Simulation summary

We ran r2SCAN+rVV10 on an O atom (in C4H10AlO; bonded to C and Al, and to Mo of the surface) of reacted AlMe2(OiPr) (split into C4H10AlO (on Mo and O) and CH3 (on Mo)) on Mo(110)-(2×1)-O (θ = 1/2, 3-fold hollow sites) (coverage 0.89 per nm²) (remark: other products may be lower) and found that its length of the O–C bond is 1.46 Å, its length of the O–Al bond is 1.79 Å, its O–Mo bond length to the surface is 2.27 Å and its vertical distance above the highest heavy atom of the adsorbate-free surface is 1.1 Å. When an oxygen–oxygen defect pair (O(i)–O(i)) in 4H-SiC (P6_3mc, hexagonal) (4H polytype, charge 0, Cs symmetry) is calculated with HSE06 at r2SCAN's lattice, the defect bond length d_O-C (shortest) is 1.381 Å and the 2nd smallest bond length r(O–C) at the defect centre is 1.408 Å. When an O atom (in CO; bonded to C) of reacted CO (inserted into a surface Si-O bond) on dehydrated a-SiO2 (strained, exposed Si sites, 1.4 free OH nm⁻²) (coverage 0.69 per nm²) is calculated with r2SCAN+rVV10 (remark: one small patch, and a learned potential made the glass; the surface is metastable, as it has a lower form; other products may be lower), the length of the O–C bond is 1.19 Å and the vertical distance above the highest heavy atom of the adsorbate-free surface is 0.3 Å.